Calculated properties

Compound & Case & Functional & Remark & Result \\
\hline
InP & Sn on the In site paired with a vacancy on the P sublattice, charge +1, spin 1/2, about Cs symmetry, nucleus: Sn with 3 P at 2.61 Å, part of the defect, 3.85 Å from the atom with the most spin & PBEsol on HSE06 geometries & this charge is never the stable one & net spin on the atom (in its Voronoi cell) 0.106 electrons \\
α-cristobalite SiO2(101) with 4.9 single silanols per nm² & etch step (*O)3SiF + HF(g) → (*O)2SiF2 + *OH (HF breaking the Si-O back bond; biaxially strained by -4%), 1.50 nm² cell & r2SCAN+rVV10 & charges from the smooth valence density & Bader charge of the reacting O atom at the transition state -1.57 e; Bader charge of the reacting Si atom at the transition state 3.27 e; Bader charge of the reacting F atom at the transition state -0.80 e; Bader charge of the reacting H atom at the transition state 0.70 e \\
OH-modified Si(111) with one Si–OH bond at every surface Si atom & band of the O-H stretch of OH bonded to Si (3 modes per cell) at the reacting site after the step O-H* + HfCl4 → O-HfCl3* + HCl, 1.2 nm² surface cell & PBEsol & not checked against measurements; an idealized termination; the product may have lower forms; rough, from few k-points & infrared intensity (per cell, summed over both in-plane directions) 220 km/mol \\
gaseous BCl2(NEtMe) & name: dichloro(ethylmethylamino)borane & binary-encounter-Bethe (BEB) theory on G0W0 levels//ωB97X-D3(BJ) & this method missed its lab check & peak total electron-impact ionization cross section 19.4 Å² \\
the gas-phase protolysis SiH3N(CH3)2 + CH3SH → SiH2(N(CH3)2)(SCH3) + H2 & - & PBE0-D3(BJ)//ωB97X-D3(BJ) & the same calculation in ωB97M-V missed its lab check on activation energies & activation enthalpy at 298 K (from separated reactants, singlet path) 134.3 kJ/mol \\
protolytic elimination of HF from WClF$_{5}$ + HCl to form WCl$_{2}$F$_{4}$ in the gas phase & - & ωB97M-V//ωB97X-D3(BJ) & - & Eckart tunneling factor at the highest transition state (100 °C) 1.2; Eckart tunneling factor at the highest transition state (200 °C) 1.1; Eckart tunneling factor at the highest transition state (300 °C) 1.1; Eckart tunneling factor at the highest transition state (400 °C) 1.1 \\
an N dangling bond (backed by two Si) with Se in place of the N near the interface of SiO2 on Si3N4 & 4.4 Å into the amorphous Si3N4 from interface 1 & HISS & one site in one model; the same calculation in HSE06 missed its lab check & transition level above valence band of amorphous Si3N4 (+1/0) 1.24 eV \\
m-Hf$_{0.5}$Zr$_{0.5}$O$_{2}$ (111) slab in vacuum (P21/c, 6 cation layers) & Hf and Zr in alternate planes, bare, doped with 1 Ge for Hf per 49 Å² cell, dopants in the outermost cation layer & one-shot HSE06 on r2SCAN+rVV10 orbitals and geometries & not checked against measurements; includes a lasting rearrangement of the host; the k-mesh can miss a band edge & ionisation energy (face near the dopants) 8.19 eV; ionisation energy (far face) 7.81 eV; electron affinity (face near the dopants) 2.86 eV; electron affinity (far face) 2.48 eV; calculated band gap (counting any surface states) 5.33 eV \\